Calculated properties

Within ωB97M-V/C-PCM//B3LYP-D4, the aqueous cleavage of the Si-O bond of Si(OSiH3)2(CH3)-OSiH3 (a cluster model of a low-k organosilicate) by HF2⁻ (3 further explicit waters, etchant at 1 mol/L, associative path) (remark: this method missed its lab check) is found to have a Gibbs free energy of the reactant complex relative to the separated reactants at 25 °C of 35.8 kJ/mol, a G$_{rel}$ of the 1st TS (forming Si–F bond, 25 °C, zero at separated reactants) of 65.9 kJ/mol, a G(adduct intermediate) − G(separated reactants) at 25 °C of 57.3 kJ/mol, a ΔG‡ of the second TS (Si–O scission with H transfer, 25 °C) measured from the separated reactants of 64.7 kJ/mol and a free energy of the product complex with respect to the isolated reactants at 25 °C of 45.1 kJ/mol.
Ga-O bond breaking by HF(aq) in Ga$_{2}$O$_{3}$ modeled as a Ga(OH)F(H$_{2}$O)-OGa(OH)$_{2}$(H$_{2}$O) cluster (3 additional explicit water molecules, 1 M etchant, pathway in which the metal first binds the incoming group) was studied in r2SCAN-D4/SMD//B3LYP-D4 (remark: this method missed its lab check; includes the metal's uptake of water; the metal may hold too few waters; forms with a further bridge, which can be much lower, were left out), where its Gibbs free energy of the reactant complex relative to the separated reactants at 25 °C equals -12.3 kJ/mol, its ΔG(separated reactants → TS1) for Ga-F formation with 2 H transfers at 25 °C equals 1.9 kJ/mol, its Gibbs free energy of the intermediate (bond intact, new non-water ligand on the metal) relative to the separated reactants at 25 °C equals -49.3 kJ/mol, its Gibbs energy of the Ga–O cleavage transition state (TS2) at 25 °C measured from the reactants at infinite separation equals -13.6 kJ/mol and its free energy of the product complex with respect to the isolated reactants at 25 °C equals -25.8 kJ/mol.
the cleavage of the Si–N bond in the silicon nitride model cluster Si(NHSiH$_{3}$)$_{2}$F-NHSiH$_{3}$ by aqueous OH⁻ in the presence of N(CH$_{3}$)$_{4}$⁺ (associative reaction path, 1 M etchant as a preformed complex, 3 added explicit waters) was studied in ωB97M-V/C-PCM//B3LYP-D4 (remark: this method missed its lab check), where its Gibbs free energy of the reactant complex relative to the separated reactants at 25 °C equals 18.1 kJ/mol, its G$_{rel}$ of the 1st TS (forming Si–O bond, 25 °C, zero at separated reactants) equals 32.5 kJ/mol, its relative Gibbs energy of intermediate 1 (adduct, 25 °C, separated reactants = 0) equals -30.5 kJ/mol, its ΔG of the second intermediate vs. separated reactants (adduct, 25 °C) equals 17.3 kJ/mol, its free energy of the third transition state (Si-N bond breaking with hydrogen transfer) with respect to the isolated reactants at 25 °C equals 25.7 kJ/mol and its free energy of the product complex with respect to the isolated reactants at 25 °C equals -38.3 kJ/mol.
cleavage of the Si–O bond in Si(CH$_{3}$)$_{3}$-OSiH$_{3}$, a molecular model of low-k organosilicate glass, by aqueous H$_{3}$PO$_{4}$ + H$_{3}$O⁺ (explicit solvation by 3 extra waters, 1 molar etchant in preassociated form, direct channel, not via an adduct) was studied in ωB97M-V/SMD//B3LYP-D4 (remark: this method missed its lab check), where its Gibbs free energy of the reactant complex relative to the separated reactants at 25 °C equals 24.8 kJ/mol, its Gibbs energy of activation Δ‡G at 25 °C referenced to the separated reactants (Si–O bond making and breaking, 2 hydrogen transfers) equals 84.3 kJ/mol and its free energy of the product complex with respect to the isolated reactants at 25 °C equals 19.2 kJ/mol.
Si–H oxidation in Si(GeH$_{3}$)(OH)$_{2}$–H (SiGe model cluster) by HO$_{2}$⁻(aq) (3 additional explicit water molecules, 1 M etchant, stepwise oxidation) was studied in ωB97M-V/C-PCM//B3LYP-D4 (remark: this method missed its lab check), where its Gibbs free energy of the reactant complex relative to the separated reactants at 25 °C equals -21.2 kJ/mol, its G$_{rel}$ of the 1st TS (forming Si–O bond, 25 °C, zero at separated reactants) equals 10.6 kJ/mol, its G(adduct intermediate) − G(separated reactants) at 25 °C equals -10.8 kJ/mol, its Gibbs free energy of TS2 (H–O bond formation, Si–H and O–O bond cleavage) relative to the separated reactants at 25 °C equals 37.9 kJ/mol and its free energy of the product complex with respect to the isolated reactants at 25 °C equals -468.0 kJ/mol.
Within ωB97M-V/C-PCM//B3LYP-D4, the aqueous oxidation of the Ge-Si bond of Ge(OH)3-SiH3 (a cluster model of SiGe) by peracetic acid (3 further explicit waters, etchant at 1 mol/L, multistep oxidation) (remark: this method missed its lab check) is found to have a Gibbs free energy of the reactant complex relative to the separated reactants at 25 °C of 25.6 kJ/mol, a ΔG(separated reactants → TS1) for Si-O formation with 2 H transfers at 25 °C of 76.9 kJ/mol, a Gibbs energy at 25 °C of intermediate 1 (bond not yet cleaved) with respect to the infinitely separated reactants of 72.9 kJ/mol, a ΔG(separated reactants → TS2) at 25 °C (H transfer) of 75.1 kJ/mol, a Gibbs energy of the second intermediate relative to the separated reactants (with the bond whole, 25 °C) of 74.2 kJ/mol and a Gibbs energy of the third intermediate relative to the separated reactants (with the bond broken and nothing in its place, 25 °C) of 4.1 kJ/mol.
the breaking of the Si-N bond of the SiN_x model cluster Si(NH$_{2}$)$_{2}$F-NHSiH$_{3}$ by the H$_{3}$PO$_{4}$/H$_{3}$O⁺ pair in water (associative reaction path, 1 M etchant as a preformed complex, 3 added explicit waters) was studied in ωB97M-V/C-PCM//B3LYP-D4 (remark: this method missed its lab check), where its Gibbs free energy of the reactant complex relative to the separated reactants at 25 °C equals -21.8 kJ/mol, its relative Gibbs energy of intermediate 1 (adduct, 25 °C, separated reactants = 0) equals -50.1 kJ/mol, its Gibbs free energy change from the isolated reactants to the second transition state (involving 3 H transfers) at 25 °C equals -31.6 kJ/mol, its ΔG of the second intermediate vs. separated reactants (adduct, 25 °C) equals -88.2 kJ/mol, its ΔG(isolated reactants → TS3) at 25 °C with the Si-O bond forming in TS3 equals -38.0 kJ/mol and its Gibbs free energy of the third intermediate (adduct) relative to the separated reactants at 25 °C equals -90.6 kJ/mol.
the aqueous cleavage of the Si-Ge bond of Si(OH)3-GeH3 (a cluster model of SiGe) by OH⁻ (3 further explicit waters, etchant at 1 mol/L, associative path) was studied in PBE0-D3(BJ)/SMD//B3LYP-D4 (remark: this method missed its lab check), where its Gibbs free energy of the reactant complex relative to the separated reactants at 25 °C equals -18.5 kJ/mol, its relative Gibbs energy of TS1 (Si-O bond forming and H transfer, 25 °C, separated reactants taken as zero) equals 40.8 kJ/mol, its relative Gibbs energy of intermediate 1 (adduct, 25 °C, separated reactants = 0) equals 11.4 kJ/mol, its Gibbs energy of the Si–Ge cleavage transition state (TS2) at 25 °C measured from the reactants at infinite separation equals 12.0 kJ/mol, its G(INT2) − G(separated reactants) at 25 °C (bond broken, new group on the center) equals -38.2 kJ/mol and its Gibbs energy ΔG of transition state 3 (hydrogen transfer step) with respect to infinitely separated reactants at 25 °C equals -23.4 kJ/mol.
Within LC-ωPBE-D3(BJ)/SMD//B3LYP-D4, the HF-assisted hydrolysis of the Ge–F bond of [GeF$_{4}$-F]⁻ in aqueous solution (extra explicit waters: 3, etchant: 1 M, mechanism: associative) (remark: this method missed its lab check) is found to have a Gibbs free energy of the reactant complex relative to the separated reactants at 25 °C of 31.1 kJ/mol, a G$_{rel}$ of the 1st TS (forming Ge–O bond, 25 °C, zero at separated reactants) of 38.9 kJ/mol, a G(adduct intermediate) − G(separated reactants) at 25 °C of -13.5 kJ/mol, a relative Gibbs energy of TS2 at 25 °C (Ge-F cleavage and 4 H transfers, separated reactants set to zero) of 49.0 kJ/mol and a free energy of the product complex with respect to the isolated reactants at 25 °C of 32.8 kJ/mol.
the ring opening of SiH$_{2}$(SiH$_{2}$)$_{3}$ (an amorphous Si cluster model) by OH⁻ in aqueous solution at the Si-Si bond of SiH$_{2}$-SiH$_{2}$ (microsolvated by 3 additional H2O, c(etchant) = 1 mol/L, direct path without an adduct) was studied in DLPNO-CCSD(T)/CBS//B3LYP-D4 plus ωB97M-V/SMD solvation (remark: this method missed its lab check), where its Gibbs free energy of the reactant complex relative to the separated reactants at 25 °C equals 37.2 kJ/mol, its G(TS1) − G(separated reactants) for Si-O formation and Si-Si cleavage at 25 °C equals 57.4 kJ/mol, its relative free energy of the post-cleavage intermediate carrying a new group on its center (25 °C, sum of isolated reactants set to zero) equals -18.1 kJ/mol, its ΔG(separated reactants → TS2) at 25 °C (H transfer) equals -5.6 kJ/mol and its free energy of the product complex with respect to the isolated reactants at 25 °C equals -120.9 kJ/mol.
the aqueous cleavage of the Ge-Si bond of Ge(OSiH3)2(SiH3)-SiH3 (a cluster model of SiGe under its native oxide) by water (+3 explicit H2O, pure H2O, direct, no adduct) was studied in LC-ωPBE-D3(BJ)/SMD//B3LYP-D4 (remark: this method missed its lab check), where its Gibbs free energy of the reactant complex relative to the separated reactants at 25 °C equals 20.9 kJ/mol, its Gibbs free energy of the first transition state (Ge–O formation, Ge–Si cleavage and H transfer) relative to the separated reactants at 25 °C equals 166.0 kJ/mol, its relative free energy of the post-cleavage intermediate carrying a new group on its center (25 °C, sum of isolated reactants set to zero) equals 162.3 kJ/mol and its free energy of the product complex with respect to the isolated reactants at 25 °C equals -4.1 kJ/mol.
Si-C bond breaking by OH⁻ in the water-solvated Si(CH$_{3}$)$_{2}$(OH)-CH$_{3}$ cluster model of a low-permittivity organosilicate (microsolvated by 3 additional H2O, c(etchant) = 1 mol/L, direct path without an adduct) was studied in ωB97M-V/SMD//B3LYP-D4 (remark: this method missed its lab check), where its Gibbs free energy of the reactant complex relative to the separated reactants at 25 °C equals 7.4 kJ/mol, its Gibbs energy of the transition state relative to the separated reactants (Si-O forms, Si-C breaks and H transfer, 25 °C) equals 145.1 kJ/mol and its free energy of the product complex with respect to the isolated reactants at 25 °C equals -92.7 kJ/mol.
the reaction of HBr with the aluminum silicate model compound Al(OH)$_{2}$(H$_{2}$O)-OSi(OH)$_{3}$ to break the Al–O bond under aqueous conditions (3 additional explicit water molecules, 1 M preassociated etchant, incoming ligand binds to the metal first) was studied in ωB97M-V/SMD//B3LYP-D4 (remark: this method missed its lab check; includes the metal's uptake of water; the metal may hold too few waters; forms with a further bridge, which can be much lower, were left out), where its Gibbs free energy of the reactant complex relative to the separated reactants at 25 °C equals -34.3 kJ/mol, its ΔG(separated reactants → TS1) for Al-Br formation with 3 H transfers at 25 °C equals 12.4 kJ/mol, its Gibbs free energy of the intermediate (bond intact, new non-water ligand on the metal) relative to the separated reactants at 25 °C equals 12.3 kJ/mol, its Gibbs energy of the Al–O cleavage transition state (TS2) at 25 °C measured from the reactants at infinite separation equals 25.9 kJ/mol and its free energy of the product complex with respect to the isolated reactants at 25 °C equals 6.7 kJ/mol.
the breaking of the Ge-Si bond in a cluster model of SiGe, Ge(SiH$_{3}$)(OH)$_{2}$-SiH$_{3}$, on reaction with HF$_{2}$⁻ in the aqueous phase (extra explicit waters: 2, etchant: 1 M, mechanism: associative) was studied in r2SCAN-D4/SMD//B3LYP-D4 (remark: this method missed its lab check), where its Gibbs free energy of the reactant complex relative to the separated reactants at 25 °C equals 11.3 kJ/mol, its ΔG(separated reactants → TS1) for Ge-F formation with 3 H transfers at 25 °C equals 46.2 kJ/mol, its G(adduct intermediate) − G(separated reactants) at 25 °C equals 33.2 kJ/mol, its relative Gibbs energy of TS2 at 25 °C (Ge-Si cleavage and 2 H transfers, separated reactants set to zero) equals 131.9 kJ/mol and its free energy of the product complex with respect to the isolated reactants at 25 °C equals -28.5 kJ/mol.
Si–O bond cleavage in the silicon oxynitride cluster model Si(NHSiH$_{3}$)(OSiH$_{3}$)(OH)-OSiH$_{3}$ by F⁻ in aqueous solution (extra explicit waters: 3, etchant: 1 M, mechanism: associative) was studied in ωB97M-V/C-PCM//B3LYP-D4 (remark: this method missed its lab check), where its Gibbs free energy of the reactant complex relative to the separated reactants at 25 °C equals 25.2 kJ/mol, its G$_{rel}$ of the 1st TS (forming Si–F bond, 25 °C, zero at separated reactants) equals 34.8 kJ/mol, its G(adduct intermediate) − G(separated reactants) at 25 °C equals 18.7 kJ/mol, its Gibbs energy of the Si–O cleavage transition state (TS2) at 25 °C measured from the reactants at infinite separation equals 62.4 kJ/mol and its free energy of the product complex with respect to the isolated reactants at 25 °C equals 31.5 kJ/mol.
Within r2SCAN-D4/SMD//B3LYP-D4, the Si–Ge bond-breaking step in the wet etching of SiGe (modeled by the Si(GeH$_{3}$)(OH)$_{2}$-GeH$_{3}$ cluster) by aqueous HO$_{2}$⁻ with retention of the etchant's O–O bond (extra explicit waters: 3, etchant: 1 M, mechanism: associative) (remark: this method missed its lab check) is found to have a Gibbs free energy of the reactant complex relative to the separated reactants at 25 °C of -24.7 kJ/mol, a G$_{rel}$ of the 1st TS (forming Si–O bond, 25 °C, zero at separated reactants) of 14.6 kJ/mol, a relative Gibbs energy of intermediate 1 (adduct, 25 °C, separated reactants = 0) of -17.3 kJ/mol, a Gibbs energy of the Si–Ge cleavage transition state (TS2) at 25 °C measured from the reactants at infinite separation of -5.9 kJ/mol, a G(INT2) − G(separated reactants) at 25 °C (bond broken, new group on the center) of -26.4 kJ/mol and a Gibbs energy ΔG of transition state 3 (hydrogen transfer step) with respect to infinitely separated reactants at 25 °C of -21.3 kJ/mol.
Within ωB97M-V/C-PCM//B3LYP-D4, the aqueous cleavage of the Si-Ge bond of Si(OH)3-GeH3 (a cluster model of SiGe) by F⁻ (3 further explicit waters, etchant at 1 mol/L, associative path) (remark: this method missed its lab check) is found to have a Gibbs free energy of the reactant complex relative to the separated reactants at 25 °C of 4.2 kJ/mol, a G$_{rel}$ of the 1st TS (forming Si–F bond, 25 °C, zero at separated reactants) of 31.2 kJ/mol, a relative Gibbs energy of intermediate 1 (adduct, 25 °C, separated reactants = 0) of 20.8 kJ/mol, a Gibbs energy of the Si–Ge cleavage transition state (TS2) at 25 °C measured from the reactants at infinite separation of 19.9 kJ/mol, a G(INT2) − G(separated reactants) at 25 °C (bond broken, new group on the center) of -11.8 kJ/mol and a Gibbs energy ΔG of transition state 3 (hydrogen transfer step) with respect to infinitely separated reactants at 25 °C of 2.3 kJ/mol.
the Si–O bond-breaking reaction of the SiO$_{2}$ model cluster Si(OSiH$_{3}$)$_{2}$F-OSiH$_{3}$ with HF and HCl in water (associative reaction path, 1 M etchant as a preformed complex, 3 added explicit waters) was studied in PBE0-D3(BJ)/SMD//B3LYP-D4 (remark: this method missed its lab check), where its Gibbs free energy of the reactant complex relative to the separated reactants at 25 °C equals 29.8 kJ/mol, its relative Gibbs energy of TS1 (Si-F bond forming and H transfer, 25 °C, separated reactants taken as zero) equals 68.1 kJ/mol, its relative Gibbs energy of intermediate 1 (adduct, 25 °C, separated reactants = 0) equals 55.4 kJ/mol, its ΔG(separated reactants → TS2) at 25 °C (H transfer) equals 55.0 kJ/mol, its ΔG of the second intermediate vs. separated reactants (adduct, 25 °C) equals 52.5 kJ/mol and its free energy of the product complex with respect to the isolated reactants at 25 °C equals 33.7 kJ/mol.
Within r2SCAN-D4/SMD//B3LYP-D4, Ge-H bond oxidation by H$_{2}$O$_{2}$ in water (SiGe cluster model Ge(SiH$_{3}$)$_{3}$-H) (oxidation in a single elementary step, 1 molar etchant, 3 more waters included explicitly) (remark: this method missed its lab check) is found to have a Gibbs free energy of the reactant complex relative to the separated reactants at 25 °C of 29.6 kJ/mol, a ΔG(separated reactants → TS) at 25 °C with Ge–O/H–O forming, Ge–H/O–O breaking and 4 H transferring of 86.3 kJ/mol and a free energy of the product complex with respect to the isolated reactants at 25 °C of -327.6 kJ/mol.
the aqueous cleavage of the Ge-H bond of GeH(GeH3)2-H (a cluster model of germanium) by NH3 (3 further explicit waters, etchant at 1 mol/L, direct path with no adduct) was studied in PBE0-D3(BJ)/SMD//B3LYP-D4 (remark: this method missed its lab check), where its Gibbs free energy of the reactant complex relative to the separated reactants at 25 °C equals 25.6 kJ/mol, its relative free energy of the post-cleavage intermediate carrying a new group on its center (25 °C, sum of isolated reactants set to zero) equals 155.7 kJ/mol, its Gibbs free energy change from the isolated reactants to the second transition state (involving 2 H transfers) at 25 °C equals 162.6 kJ/mol and its free energy of the product complex with respect to the isolated reactants at 25 °C equals 51.7 kJ/mol.
Within r2SCAN-D4/SMD//B3LYP-D4, Si-O bond breaking by HF(aq) in SiO$_{2}$ modeled as a Si(OH)$_{3}$-OSi(OH)F$_{2}$ cluster (extra explicit waters: 3, etchant: 1 M, mechanism: associative) (remark: this method missed its lab check) is found to have a Gibbs free energy of the reactant complex relative to the separated reactants at 25 °C of -1.2 kJ/mol, a ΔG(separated reactants → TS1) for Si-F formation with 2 H transfers at 25 °C of 28.3 kJ/mol, a G(adduct intermediate) − G(separated reactants) at 25 °C of 15.1 kJ/mol, a ΔG‡ of the second TS (Si–O scission with H transfer, 25 °C) measured from the separated reactants of 28.3 kJ/mol and a free energy of the product complex with respect to the isolated reactants at 25 °C of -7.3 kJ/mol.
the breaking of the Si-O bond in a cluster model of SiO$_{2}$, Si(OH)$_{3}$-OSiH$_{3}$, on reaction with H$_{2}$PO$_{4}$⁻ in the aqueous phase (extra explicit waters: 3, etchant: 1 M, mechanism: associative) was studied in ωB97M-V/C-PCM//B3LYP-D4 (remark: this method missed its lab check), where its Gibbs free energy of the reactant complex relative to the separated reactants at 25 °C equals 0.0 kJ/mol, its G$_{rel}$ of the 1st TS (forming Si–O bond, 25 °C, zero at separated reactants) equals 26.0 kJ/mol, its relative Gibbs energy of intermediate 1 (adduct, 25 °C, separated reactants = 0) equals 21.1 kJ/mol, its ΔG(separated reactants → TS2) at 25 °C (H transfer) equals 56.6 kJ/mol, its ΔG of the second intermediate vs. separated reactants (adduct, 25 °C) equals 54.8 kJ/mol and its free energy of the product complex with respect to the isolated reactants at 25 °C equals 7.6 kJ/mol.
Within PBE0-D3(BJ)/SMD//B3LYP-D4, the aqueous oxidation of the Ge-Ge bond of GeH2(GeH3)-GeH3 (a cluster model of germanium) by H2O2 with H3O⁺ (microsolvated by 3 additional waters, 1 M etchant with its components preassociated, oxidation in a single step) (remark: this method missed its lab check) is found to have a Gibbs free energy of the reactant complex relative to the separated reactants at 25 °C of 15.5 kJ/mol, a Gibbs energy of the transition state relative to the separated reactants (2 Ge-O bonds form, Ge-Ge breaks, O-O breaks and H transfer, 25 °C) of 127.9 kJ/mol and a free energy of the product complex with respect to the isolated reactants at 25 °C of -334.4 kJ/mol.
Within r2SCAN-D4/SMD//B3LYP-D4, the aqueous cleavage of the Si-Si bond of Si(OH)3-SiH3 (a cluster model of silicon) by HF2⁻ (3 further explicit waters, etchant at 1 mol/L, associative path) (remark: this method missed its lab check) is found to have a Gibbs free energy of the reactant complex relative to the separated reactants at 25 °C of 1.6 kJ/mol, a G$_{rel}$ of the 1st TS (forming Si–F bond, 25 °C, zero at separated reactants) of 41.8 kJ/mol, a G(adduct intermediate) − G(separated reactants) at 25 °C of 24.5 kJ/mol, a free energy of the second transition state (Si–Si bond breaking with hydrogen transfer) with respect to the isolated reactants at 25 °C of 48.0 kJ/mol and a free energy of the product complex with respect to the isolated reactants at 25 °C of -123.4 kJ/mol.
Within ωB97M-V/C-PCM//B3LYP-D4, the aqueous cleavage of the Si-N bond of Si(OH)2-NH in the ring Si(OH)2NH(SiH2NH)2 (a cluster model of silicon nitride) by water (+3 explicit H2O, pure H2O, direct, no adduct) (remark: this method missed its lab check) is found to have a Gibbs free energy of the reactant complex relative to the separated reactants at 25 °C of 15.4 kJ/mol, a free energy of activation for Si–O bond formation with Si–N bond cleavage and 3 hydrogen transfers at 25 °C, measured from the isolated reactants of 101.7 kJ/mol and a free energy of the product complex with respect to the isolated reactants at 25 °C of -26.3 kJ/mol.
Within r2SCAN-D4/SMD//B3LYP-D4, the aqueous cleavage of the Si-N bond of Si(NHSiH3)(OSiH3)(OH)-NHSiH3 (a cluster model of silicon oxynitride) by HF (3 further explicit waters, etchant at 1 mol/L, associative path) (remark: this method missed its lab check) is found to have a Gibbs free energy of the reactant complex relative to the separated reactants at 25 °C of 30.5 kJ/mol, a G$_{rel}$ of the 1st TS (forming Si–F bond, 25 °C, zero at separated reactants) of 48.2 kJ/mol, a relative Gibbs energy of intermediate 1 (adduct, 25 °C, separated reactants = 0) of -6.9 kJ/mol, a ΔG of the second intermediate vs. separated reactants (adduct, 25 °C) of -8.5 kJ/mol, a Gibbs energy of the Si–N cleavage transition state (TS2) at 25 °C measured from the reactants at infinite separation of 1.9 kJ/mol and a free energy of the product complex with respect to the isolated reactants at 25 °C of -24.3 kJ/mol.
the breaking of the Si-N bond of the SiN_x model cluster Si(OH)$_{3}$-NH$_{2}$ by the H$_{3}$PO$_{4}$/H$_{3}$O⁺ pair in water (associative reaction path, 1 M etchant as a preformed complex, 3 added explicit waters) was studied in ωB97M-V/C-PCM//B3LYP-D4 (remark: this method missed its lab check), where its Gibbs free energy of the reactant complex relative to the separated reactants at 25 °C equals -15.2 kJ/mol, its G$_{rel}$ of the 1st TS (forming Si–O bond, 25 °C, zero at separated reactants) equals -13.4 kJ/mol, its G(adduct intermediate) − G(separated reactants) at 25 °C equals -42.1 kJ/mol, its ΔG‡ of the second TS (Si–N scission with H transfer, 25 °C) measured from the separated reactants equals -24.5 kJ/mol and its free energy of the product complex with respect to the isolated reactants at 25 °C equals -105.7 kJ/mol.
Within PBE0-D3(BJ)/SMD//B3LYP-D4, Si-O bond breaking by HF(aq) in SiO$_{2}$ modeled as a Si(OH)$_{3}$-OSi(OSiH$_{3}$)$_{3}$ cluster (extra explicit waters: 3, etchant: 1 M, mechanism: associative) (remark: this method missed its lab check) is found to have a Gibbs free energy of the reactant complex relative to the separated reactants at 25 °C of 15.4 kJ/mol, a ΔG(separated reactants → TS1) for Si-F formation with 3 H transfers at 25 °C of 63.0 kJ/mol, a relative Gibbs energy of intermediate 1 (adduct, 25 °C, separated reactants = 0) of 16.5 kJ/mol, a ΔG of the second intermediate vs. separated reactants (adduct, 25 °C) of 30.2 kJ/mol, a free energy of the third transition state (Si-O bond breaking with hydrogen transfer) with respect to the isolated reactants at 25 °C of 45.1 kJ/mol and a free energy of the product complex with respect to the isolated reactants at 25 °C of 9.5 kJ/mol.
Within ωB97M-V/C-PCM//B3LYP-D4, the aqueous cleavage of the Si-Si bond of SiH-Si across the dimer of a nine-atom cage cut from Si(100) and capped with H (a cluster model of silicon) by F⁻ (3 further explicit waters, etchant at 1 mol/L, associative path) (remark: this method missed its lab check) is found to have a Gibbs free energy of the reactant complex relative to the separated reactants at 25 °C of 40.4 kJ/mol, a G$_{rel}$ of the 1st TS (forming Si–F bond, 25 °C, zero at separated reactants) of 65.6 kJ/mol, a relative Gibbs energy of intermediate 1 (adduct, 25 °C, separated reactants = 0) of 47.7 kJ/mol, a G(INT2) − G(separated reactants) at 25 °C (bond broken, new group on the center) of 53.7 kJ/mol, a relative Gibbs energy of IM3 at 25 °C (bond broken, new group bound to the center, separated reactants = 0) of 58.3 kJ/mol and a relative Gibbs energy of TS4 (hydrogen transfer, 25 °C, separated reactants taken as zero) of 78.8 kJ/mol.
Within r2SCAN-D4/SMD//B3LYP-D4, aqueous Si–N bond cleavage by HF and H$_{3}$O⁺ at a SiH-NH corner site of the Si$_{4}$(NH)$_{6}$ cage model of silicon nitride (other corners H-terminated) (associative reaction path, 1 M etchant as a preformed complex, 3 added explicit waters) (remark: this method missed its lab check) is found to have a Gibbs free energy of the reactant complex relative to the separated reactants at 25 °C of -21.2 kJ/mol, a G(adduct intermediate) − G(separated reactants) at 25 °C of -85.1 kJ/mol and a free energy of the product complex with respect to the isolated reactants at 25 °C of -157.2 kJ/mol.
the F⁻-assisted aqueous reaction Si(NHSiH$_{3}$)$_{3}$-NH$_{2}$ + H2O (Si–N cleavage, silicon nitride cluster model) (extra explicit waters: 3, etchant: 1 M, mechanism: associative) was studied in r2SCAN-D4/SMD//B3LYP-D4 (remark: this method missed its lab check), where its Gibbs free energy of the reactant complex relative to the separated reactants at 25 °C equals 17.1 kJ/mol, its G$_{rel}$ of the 1st TS (forming Si–O bond, 25 °C, zero at separated reactants) equals 91.0 kJ/mol, its G(adduct intermediate) − G(separated reactants) at 25 °C equals 3.1 kJ/mol and its free energy of the product complex with respect to the isolated reactants at 25 °C equals -36.9 kJ/mol.
the ethylenediamine-assisted Ge–Si hydrolysis step in the aqueous etching of SiGe (modeled by the GeH$_{2}$(SiH$_{3}$)-SiH$_{3}$ cluster) (microsolvated by 3 additional H2O, c(etchant) = 1 mol/L, direct path without an adduct) was studied in ωB97M-V/SMD//B3LYP-D4 (remark: this method missed its lab check), where its Gibbs free energy of the reactant complex relative to the separated reactants at 25 °C equals 21.4 kJ/mol, its relative free energy of the post-cleavage intermediate carrying a new group on its center (25 °C, sum of isolated reactants set to zero) equals 130.5 kJ/mol, its ΔG(separated reactants → TS2) at 25 °C (H transfer) equals 139.5 kJ/mol and its free energy of the product complex with respect to the isolated reactants at 25 °C equals 32.1 kJ/mol.